1. La-Pd-Ag compound LaPd6Ag (P4/mmm, No. 123): r²SCAN total magnetic moment per atom 0.00 μB/atom